Crystal, Symmetry, System, Theory, Remark, Result
HfZrO4, P21, "Al on Hf's site, an ordered alloy", DD-RSH-CAM, this method missed its lab check, maximum stable charge state 1 e; q_min (lowest stable charge state) -1 e
P at the coherent interface of Rh(111) with Ru(0001), -, "one solute atom per 0.75 nm², matched at 1:1 surface cells, rotated by 0°, Ru strained by -0.6% and -0.6%", r2SCAN meta-GGA, "not checked against measurements; an idealized interface, with no sites tried inside the Ru; the host has moments that may be an artifact; the conductor would break within itself first", surface segregation energy of the solute at the Ru fracture surface relative to a substitutional site in bulk Rh (negative = favorable) -1.82 eV
"In-Ga-Zn oxide (amorphous, 1:1:2 metal atomic ratio)", -, "O atom (bonded to 2 Ga and 1 Zn; 1.94 Å from the defect) at interstitial H (charge -1; as a hydroxyl; nearest metals Zn at 2.4 Å, Ga at 2.6 Å, Ga at 2.7 Å, Zn at 3.0 Å and Ga at 3.0 Å)", r2SCAN meta-GGA, "such values missed their lab check; a learned potential made the glass; metals trap two of the electrons, and in HSE06 such forms are almost never as stable as charge +1", ¹⁷O quadrupolar coupling constant C_Q -3.60 MHz; electric field gradient asymmetry parameter 0.24
elementary step CH₃NH₂* → CH₃* + NH₂* on TiN(100) with mixed N/Ti termination, -, -, rev-vdW-DF2, this method missed its lab check, "barrier height from the adsorbed reactant to the transition state 2.05 eV; transition-state level on the energy profile, with the gas-phase reactant as zero 1.03 eV"
"Ge-substituted InAs (F-43m, As-site dopant fraction 6.25%, dopant concentration 1.1×10²¹ cm⁻³)", -, "neutral dopants in a periodic supercell, lattice constants fixed at the undoped r2SCAN+rVV10 values, without SOC", TASK on r2SCAN geometries, the same calculation in HSE06 missed its lab check, "calculated bandgap shift of the undoped host with the same number of holes and a uniform compensating background 0.024 eV; absorption-edge upshift ΔE (undoped host + jellium, same hole concentration p) 0.596 eV; optical effective mass of the undoped host with the same number of holes in a jellium background 0.490 m_e; unscreened ħω_p (undoped host, same hole concentration in jellium) 1.77 eV"
α-cristobalite SiO₂ (101) with silanol number αOH = 4.9 nm⁻² (single silanols), -, "surface O atom (bonded to Si, and to Hf of the adsorbate; 0.3 Å below the adsorbate-free surface's top heavy atom) beside reacted Hf(OiPr)4 (turned into C12H29HfO4 (with H from the slab, on O)), adsorption density 0.61 nm⁻²", PBEsol ΔSCF on r2SCAN+rVV10 geometries, "its lab check passed, but had no case like this; other products may be lower", "O 1s BE (vs. E_vac of the adsorbate-free surface, one-point calibration to experiment) 536.01 eV; ΔBE(O 1s) vs. the substrate peak -1.93 eV"
gas-phase ion-pair formation e⁻ + SiF(NMe2)3 → Si(NMe2)3⁺ + F⁻ + e⁻, -, -, ωB97M-V//ωB97X-D3(BJ), not checked against measurements, 0 K thermochemical threshold energy 8.52 eV
removal of one chlorine atom from an isolated TaClBr₄ molecule to leave TaBr₄, -, -, r2SCAN-D4//ωB97X-D3(BJ), not checked against measurements, BDE at 0 K 3.67 eV
O atom elimination from WOS upon gas-phase electron capture to leave the WS⁻ anion, -, -, PBE0-D3(BJ)//ωB97X-D3(BJ), not checked against measurements; a ground state's spin is unsure, 0 K thermochemical threshold energy 5.40 eV
the reaction CHCHNH2* → CHCHNH* + H* on Si-terminated NiSi2(111), -, -, harmonic transition-state theory on optB88-vdW//rev-vdW-DF2, the same calculation in rev-vdW-DF2 missed its lab check on barriers, log10 k_fwd (s⁻¹) at 200 °C 5.2; log10 k_fwd (s⁻¹) at 300 °C 6.3; log10 k_fwd (s⁻¹) at 400 °C 7.1; log10 of the backward rate constant in site⁻¹ s⁻¹ at 300 °C and unit coverages 2.3
CH₃CHC(O)CHCCC(ads) → CH₂CHC(O)CHCCC(ads) + H(ads) on the Ir(211) surface, -, -, RPBE//rev-vdW-DF2, not checked against measurements, ΔE of reaction with adsorbates at infinite separation -0.29 eV
isomerization of the cyclic adsorbate cyclo[CCCH(O)CHCHCH]* to ring-opened CHCHCHCCCHO* on Mo(110), -, -, rev-vdW-DF2, this method missed its lab check, barrier height from the adsorbed reactant to the transition state 0.86 eV
the fcc Cu(111) / 4 atomic planes of fcc Al(111) / fcc Cu(111) junction, -, "listed from the bottom up, matched at 9:7:9 surface cells, strained by up to 1%, each crystal's close-packed rows turned from the last one's by 19° then 19°, the two leads aligned", r2SCAN meta-GGA, an idealized interface, interlayer distance between Al and the upper Cu 2.15 Å; minimum Al–Cu distance between the Al and the top Cu 2.37 Å
CH₃C(CH₃)(O)NC(CH₃)N(ads) → CH₃C(CH₃)NC(CH₃)N(ads) + O(ads) on the Cu(111) surface, -, -, RPBE//rev-vdW-DF2, not checked against measurements, ΔE of reaction with adsorbates at infinite separation -0.07 eV
V_O–H complex near the a-Al₂O₃/a-InGaZnO₄ interface, -, "in the amorphous Al₂O₃, 2.0 Å away from interface 1", HSE06 hybrid DFT, one site in one model; the passivant doesn't stay bonded at the defect; its depth differs with its charge, "total spin magnetisation in charge state +2 1 μB; nearest-neighbor distance of the H atom, to O, charge state +2 0.985 Å; Q(H) from IAO analysis, charge state +2 0.38 e; maximum Hirshfeld spin moment on a single atom (Al), charge state +2 0.27 μB"
dissociative electron attachment to gas-phase TaI₂ yielding I⁻ and TaI, -, -, PBE0-D3(BJ)//ωB97X-D3(BJ), not checked against measurements; a ground state's spin is unsure, 0 K thermochemical threshold energy 0.97 eV
"(Be, O)-codoped GaN in the layered hexagonal structure (buckling fixed at zero, 2.08% cation and 2.08% anion substitution, respectively)", -, "no applied stress, one SQS realization with cell contents Ga₄₇BeN₄₇O", DFT-LDA, the same calculation in HSE06 missed its lab check, calculated bandgap (counting any defect levels) 1.68 eV
gas-phase reaction Si2H6 → SiH3SiH + H2, -, -, r2SCAN+rVV10//PBE0-D3(BJ), the same calculation in ωB97M-V missed its lab check on main-group barriers; the saddle lies below the separated products, "activation enthalpy ΔH‡ at 298 K, one step 197.7 kJ/mol"
Cl atom loss on electron ionization of gaseous TiCl₃(NSi₂H₆) leaving a rearranged TiCl₂(NSi₂H₆)⁺ cation and 2 free electrons, -, -, ωB97M-V//ωB97X-D3(BJ), not checked against measurements, 0 K thermochemical threshold energy 11.36 eV
"otherwise clean Si(001)-2×1, with its top three layers of Ge", -, "reaction H* + H* → H2(g) (recombinative desorption) at the two atoms of one dimer (Ge-H and Ge-H), lateral cell area of 2.36 nm²", transition-state theory on rev-vdW-DF2//r2SCAN+rVV10, r2SCAN+rVV10 missed its lab check on barriers; a higher saddle may lie on the way; other bonds change too; the surface rearranged as it relaxed, "log10 of the rate coefficient for crossing the barrier, in s⁻¹, at 400 °C 1.5; log10 of the rate coefficient for crossing the barrier, in s⁻¹, at 600 °C 4.3; log10 of the rate coefficient for crossing the barrier, in s⁻¹, at 800 °C 6.1; log10 of the rate coefficient for crossing the barrier, in s⁻¹, at 1000 °C 7.3"
gaseous IrO2H2, -, name: dihydridodioxoiridium, B2GP-PLYP-D3(BJ)//ωB97X-D3(BJ), not checked against measurements; a ground state's spin is unsure; spin-contaminated, VDE (anion) 3.07 eV
intermediate of the gas-phase protolysis Mo(CH2CHCH2)Cp(CO)2 + HCl → MoCpCl(CO)2 + CH3CHCH2, -, "singlet state, with the old Mo-C and the new H-C as its only reacting bonds", ωB97X-D3(BJ), -, "entropy difference ΔS vs. free reactants (298 K, 1 bar) -130.0 J/(mol K); r(Mo–H) for the extra bond linking the two reactants 2.06 Å; Mayer bond order (MBO) of the additional Mo–H bond linking the reactants 0.22; Hirshfeld fragment charge (first reactant) 0.56 e"
"adsorption system of H₂ on hydroxylated HfO₂(1̄11) (monoclinic phase), 2.3 terminal and 2.3 bridging OH nm^-2", -, "non-dissociative adsorption, θ = 0.76 nm⁻²", r2SCAN+rVV10, -, "Q_Bader(adsorbate), net 0.01 e; vacuum level shift upon adsorption -0.08 eV"
gas-phase CoCl(CO) fragmentation yielding CoCl and CO, -, -, ωB97M-V//ωB97X-D3(BJ), "not checked against measurements; unsure, as CCSD(T) disagrees", BDE at 0 K 1.56 eV
aqueous scission of the tin–oxygen bond in Sn(OH)₂F-OSn(OH)₃ (a molecular model for SnO₂) by HF in the presence of H₃O⁺, -, "pathway with the new ligand coordinating to the metal first, 3 additional explicit waters, preformed etchant complex at 1 mol/L", LC-ωPBE-D3(BJ)/SMD//B3LYP-D4, "this method missed its lab check; the vibrations don't confirm a saddle; includes the metal's uptake of water; the metal may hold too few waters; forms with a further bridge, which can be much lower, were left out", "ΔG‡(TS1) relative to separated reactants (Sn–F formation + 2 H transfers, 25 °C) -86.6 kJ/mol"
"Si₂H₆(ads) on TiSi(210) (Si-term., b < c < a)", -, -, detailed balance with unit sticking on rev-vdW-DF2, this method missed its lab check on binding energies; an adsorbate has partly split, "desorption rate constant at 200 °C, log10(k/s⁻¹) -2.1; desorption rate constant at 300 °C, log10(k/s⁻¹) 1.4; desorption rate constant at 400 °C, log10(k/s⁻¹) 3.8"
the reaction Hdmap* → dmap* + H* on Al-terminated θ-CuAl2(001), -, "Hdmap: 1-dimethylamino-2-propanol, dmap: 1-dimethylamino-2-propoxide", RPBE//rev-vdW-DF2, not checked against measurements, ΔE of reaction with adsorbates at infinite separation -1.08 eV
ZnInGaO₄, R3m, Ba_Ga, r2SCAN meta-GGA, -, "Q_Bader(Ba), q = -1 1.48 e"
an adlayer of NH on Si-terminated PtSi(011) (axes b < a < c), -, 1.58 nm² cell, optB88-vdW//rev-vdW-DF2, "not checked against measurements; the surface itself rearranges; may be far too high, as forms that rebuild the surface were set aside", mean energy of formation per adsorbate from NH₃(g) and H₂(g) at 10.1 per nm² 0.13 eV; mean energy of formation per adsorbate from NH₃(g) and H₂(g) at 13.3 per nm² 0.36 eV
Sb substituting for Si at the coincidence interface of tetragonal WSi₂(110) with Ta-terminated WC-type TaN(0001), -, "1 solute per 0.71 nm², 4:9 surface unit cell match, twist angle 0.2°, TaN strain 3.1% and 2.3%", RPBE, "the same calculation in r2SCAN missed its lab check; an idealized interface, with no sites tried inside the TaN; the conductor would break within itself first", "Rice-Wang ΔW_sep per solute, solute retained on the cleaved TaN surface (< 0 embrittling) -3.27 eV"
third intermediate in the aqueous cleavage of the Si-Si bond of SiH2(OH)-SiF3 (a cluster model of silicon) by water, -, "3 further explicit waters, in pure water, associative path; at this point: with the bond broken and a new group on the center", ωB97M-V/SMD//B3LYP-D4, -, IAO charge on the central Si atom 1.38 e; charge of the departing Si atom in the intrinsic atomic orbital basis 0.98 e
gaseous GaCl3(AsH3), -, name: (arsine)trichlorogallium, ωB97M-V without VV10//ωB97X-D3(BJ), not checked against measurements, mean static electronic polarizability volume α′ 15.4 Å^3